At the G0W0@ωB97X-D3(BJ)//ωB97X-D3(BJ) level, gaseous TeBr4 (name: tellurium tetrabromide) (remark: not checked against measurements) shows an IE of occupied level 8, numbered from the top with degenerate levels merged of 14.6 eV, an IE of occupied level 9, numbered from the top with degenerate levels merged of 20.5 eV, an IE of occupied level 10, numbered from the top with degenerate levels merged of 23.6 eV, an IE of occupied level 11, numbered from the top with degenerate levels merged of 25.1 eV and an IE of occupied level 12, numbered from the top with degenerate levels merged of 26.3 eV. According to G0W0@ωB97X-D3(BJ)//ωB97X-D3(BJ), gaseous SnI2 (name: tin diiodide) (remark: not checked against measurements) has an IE of occupied level 8, numbered from the top with degenerate levels merged of 20.7 eV and an IE of occupied level 9, numbered from the top with degenerate levels merged of 21.3 eV. At the G0W0@ωB97X-D3(BJ)//ωB97X-D3(BJ) level, gaseous SiClI (name: chloroiodosilylene) (remark: not checked against measurements) shows an IE of occupied level 8, numbered from the top with degenerate levels merged of 21.4 eV and an IE of occupied level 9, numbered from the top with degenerate levels merged of 25.6 eV. At the G0W0@ωB97X-D3(BJ)//ωB97X-D3(BJ) level, gaseous SeCl(SH) (name: chloro(sulfanyl)selenium) (remark: not checked against measurements) shows an IE of occupied level 8, numbered from the top with degenerate levels merged of 20.7 eV, an IE of occupied level 9, numbered from the top with degenerate levels merged of 24.1 eV and an IE of occupied level 10, numbered from the top with degenerate levels merged of 26.2 eV. According to G0W0@ωB97X-D3(BJ)//ωB97X-D3(BJ), gaseous SbMe2(NHMe) (name: dimethyl(methylamido)antimony) (remark: not checked against measurements) has an IE of occupied level 8, numbered from the top with degenerate levels merged of 14.4 eV, an IE of occupied level 9, numbered from the top with degenerate levels merged of 14.8 eV, an IE of occupied level 10, numbered from the top with degenerate levels merged of 15.6 eV, an IE of occupied level 11, numbered from the top with degenerate levels merged of 17.0 eV, an IE of occupied level 12, numbered from the top with degenerate levels merged of 21.4 eV and an IE of occupied level 13, numbered from the top with degenerate levels merged of 21.9 eV. According to G0W0@ωB97X-D3(BJ)//ωB97X-D3(BJ), gaseous SnCl(NMe2) (name: chloro(dimethylamido)tin) (remark: not checked against measurements) has an IE of occupied level 8, numbered from the top with degenerate levels merged of 15.3 eV, an IE of occupied level 9, numbered from the top with degenerate levels merged of 15.6 eV, an IE of occupied level 10, numbered from the top with degenerate levels merged of 16.6 eV, an IE of occupied level 11, numbered from the top with degenerate levels merged of 20.4 eV, an IE of occupied level 12, numbered from the top with degenerate levels merged of 23.0 eV and an IE of occupied level 13, numbered from the top with degenerate levels merged of 23.9 eV. According to G0W0@ωB97X-D3(BJ)//ωB97X-D3(BJ), gaseous GaHCl2 (name: dichlorohydridogallium) (remark: not checked against measurements) has an IE of occupied level 8, numbered from the top with degenerate levels merged of 25.3 eV, an IE of occupied level 9, numbered from the top with degenerate levels merged of 28.0 eV and an IE of occupied level 10, numbered from the top with degenerate levels merged of 28.0 eV. At the G0W0@ωB97X-D3(BJ)//ωB97X-D3(BJ) level, gaseous GaBr3(CO) (name: tribromo(carbonyl)gallium) (remark: not checked against measurements) shows an IE of occupied level 8, numbered from the top with degenerate levels merged of 21.2 eV, an IE of occupied level 9, numbered from the top with degenerate levels merged of 23.9 eV, an IE of occupied level 10, numbered from the top with degenerate levels merged of 24.5 eV, an IE of occupied level 11, numbered from the top with degenerate levels merged of 27.8 eV, an IE of occupied level 12, numbered from the top with degenerate levels merged of 27.8 eV and an IE of occupied level 13, numbered from the top with degenerate levels merged of 37.6 eV.